First-principles data

When the Co–Rb pair (neutral atoms, isolated) (lowest electronic state obtained, classical binary collision, repulsive part of the potential only, energy in the centre-of-mass frame) is calculated with scalar-relativistic ωB97M-V (remark: not checked against measurements), the cross section for momentum transfer at an energy of 100 eV is 3.70 Å², the cross section for momentum transfer at an energy of 300 eV is 2.35 Å², the cross section for momentum transfer at an energy of 1000 eV is 1.33 Å² and the cross section for momentum transfer at an energy of 3000 eV is 0.677 Å². We ran harmonic transition-state theory on optB88-vdW//rev-vdW-DF2 on the reaction Ru(tmm)* → Ru(CH2C(CH)CH2)* + H* on Al-terminated RuAl(100) (tmm: trimethylenemethane) (remark: the same calculation in rev-vdW-DF2 missed its lab check on barriers; the barrier may be too low, as DFT didn't follow the whole path) and found that its log10 of the rate constant of the forward reaction in s⁻¹ at 200 °C is -4.5, its log10 of the rate constant of the forward reaction in s⁻¹ at 300 °C is -1.5, its log10 of the rate constant of the forward reaction in s⁻¹ at 400 °C is 0.6 and its log10 of the reverse rate constant in s⁻¹ at 300 °C, per site at unit coverages is 2.8. When Cu in place of one Si atom 1.9 Å below the Co/Si-terminated CoSi2(110) surface is calculated with rev-vdW-DF2, the height of Cu relative to the top atomic plane of the clean surface is -1.90 Å, the off-site displacement of Cu is 0.03 Å, the Cu–Co nearest-neighbour distance is 2.44 Å, the Cu–Si nearest-neighbour distance is 2.44 Å, the partial charge on Cu from Bader analysis is -0.01 e and the maximum host-atom displacement is 0.23 Å. When an In atom (with a share of the trapped electrons; neighbours O at 2.08, 2.31, 2.38 and 2.38 Å; nearest metal Zn at 2.53 Å; 2.63 Å from the defect) at an O vacancy (charge 0; the missing O was bonded to 2 In and 2 Zn; nearest metals Zn at 1.7 Å, In at 2.2 Å, In at 2.6 Å, Zn at 3.0 Å and Ga at 3.1 Å) in a-InGaZnO (In:Ga:Zn = 1:1:2) is calculated with LAK on r2SCAN geometries (remark: such values missed their lab check, which had only other elements; a learned potential made the glass), the ¹¹⁵In quadrupolar coupling constant C_Q is -438 MHz and the asymmetry ηQ of the quadrupole coupling tensor is 0.24. We ran TASK on an N dangling bond (backed by two Si) with added H near the interface of SiO2 on Si3N4 (model 2) (a-Si3N4 side of interface 2, d = 1.2 Å) (remark: one site in one model; one charge is only metastable; a lower structure may be missing; the same calculation in HSE06 missed its lab check) and found that its thermodynamic transition level ε(+2/0) relative to the valence band maximum of amorphous Si3N4 is -1.39 eV and its thermodynamic transition level ε(+1/0) relative to the valence band maximum of amorphous Si3N4 is -2.69 eV. When Si–Si bond oxidation by HO2⁻ in water at a Si(OH)2-Si edge site of the H-capped Si10 cage cluster modeling Si(100) (explicit solvation by 3 extra waters, 1 molar etchant, oxidation in more than one elementary step) is calculated with r2SCAN-D4/SMD//B3LYP-D4 (remark: this method missed its lab check), the ΔG‡ at 25 °C (maximum rise in G from the reactants or any prior minimum) is 35.8 kJ mol⁻¹ and the per-bond log10 TST rate (rate in s⁻¹) for 1 M etchant at T = 25 °C is 6.5. When the reaction Ru(tmm)(CO)3 → Ru(tmm)(CO)2* + CO (Ru(tmm)(CO)3 = tricarbonyl(trimethylenemethane)ruthenium) at a full inhibitor layer of (dimethylamino)dimethyl(3,3,3-trifluoropropyl)silane (bound by SiMe2(C2H4CF3)(NMe2) + H* → SiC5H10F3* + C2H7N; 0.7 per nm²) on methylated a-SiO2 (SiOCH model) with 2.8 Si-CH3 and 1.4 OH per nm² (lateral cell area: 1.45 nm²) is calculated with rev-vdW-DF2//r2SCAN+rVV10 (remark: not checked against measurements; one patch of a glass that a learned potential made; the slab may have a lower form), the apparent activation energy relative to the separated reactants is 1.45 eV, the ETS − EIS, with the adsorbed state as initial state (IS) is 1.98 eV, the shift of the transition-state energy by the inhibitor, inhibited less uninhibited surface, each at its best site is 0.24 eV, the reaction energy from the separated reactants to the adsorbed products is 1.45 eV and the reaction energy to the fully separated products, referenced to the separated reactants is 1.55 eV. When the reaction HCl* + O* → OH* + Cl* on Si-terminated C54-TiSi2(111) is calculated with harmonic transition-state theory on r2SCAN+rVV10//rev-vdW-DF2 (remark: the same calculation in rev-vdW-DF2 missed its lab check on barriers), the log10 of the reverse rate constant in s⁻¹ at 300 °C, per site at unit coverages is 8.8. When the reaction Zn(CH3COO)* + CH3COOH(g) → Zn(CH3COO)2* + H* (on O) at a top Zn atom (originally bonded to 3 O) on clean wurtzite ZnO(10-10) surface (lateral cell area of 1.34 nm²) is calculated with HSE06-D3(BJ)//r2SCAN+rVV10 (remark: not checked against measurements; a state may be metastable), the reaction energy ΔE for taking up the ligand is -1.64 eV. We ran PBEsol on rescaled r2SCAN geometries on fluorine hopping between interstitial positions in wolfram (W) (Pm-3n, No. 223) (remark: not checked against measurements) and found that its 3D migration energy barrier Em without zero-point correction is 0.62 eV and its Em for 3D diffusion (incl. r2SCAN ZPE) is 0.61 eV. When cyclo[CCCHCHCH] adsorbed on Ni/Si-terminated NiSi(111) precovered with 13.0 Si per nm² (simulation cell of 1.16 nm² in the surface plane) is calculated with rev-vdW-DF2, the net Bader charge of the adsorbate is -1.97 e, the adsorption-induced work function change is -0.25 eV and the largest harmonic frequency of the adsorbed species is 3127 cm^-1. We ran ωB97M-V//ωB97X-D3(BJ) on the gas-phase dissociation BMe2(SiCl3)⁻ → BMe(SiCl3)⁻ + CH3 (remark: not checked against measurements) and found that its energy change on dissociation at 0 K is 3.85 eV. When the P21/c monoclinic phase of Hf0.5Zr0.5O2 with Ce dopants occupying 12.5% of cation sites (εxx = εyy = 0% referred to the polar phase's (001) plane, this phase's own lowest-energy orientation, one SQS realization, Hf14Zr14Ce4O64) is calculated with r2SCAN+rVV10, the average Bader charge per Ce atom is 2.41 e, the average Bader charge per Hf atom is 2.72 e, the average Bader charge per Zr atom is 2.68 e and the average Bader charge per O atom is -1.33 e. When the elementary step MoOI3* + * → MoI3* + O* on Mo(110) is calculated with rev-vdW-DF2 (remark: this method puts whole depositions too far uphill; a bond is so stretched that an adsorbate may be little more than its pieces), the ΔrE for separately adsorbed species is -0.43 eV. When a single F-for-O substitution in an amorphous oxide with cation composition In:Ga:Zn = 2:1:2 (O site originally coordinated by Ga (1.80 Å), Zn (1.96 Å) and In (2.10 Å), EF at the CBM, referenced to ½F2 and ½O2) is calculated with DD-PBE0 (remark: a learned potential made the glass; not checked against measurements; one site in one model), the defect formation energy E^f[X^q] for q = +1 is -0.14 eV and the defect formation energy E^f[X^q] for q = -1 is 0.74 eV. We ran PBE0-D4//rev-vdW-DF2 on solid C11H23ClGeN2 (SMILES CC(C)[N]1C(C(C)(C)C)=[N+](C(C)C)[Ge-]1[Cl]) (molecular crystal in C2/c with Z = 4 in the primitive cell, ordered approximant of a disordered structure) (remark: the same calculation in rev-vdW-DF2 missed its lab check on differences between like compounds) and found that its electronic sublimation energy (no vibrational corrections) is 96.4 kJ mol⁻¹, its sublimation enthalpy at 298 K, estimated as the static lattice energy magnitude minus 2RT is 91.4 kJ mol⁻¹ and its D4 dispersion correction to the static sublimation energy is 95.4 kJ mol⁻¹.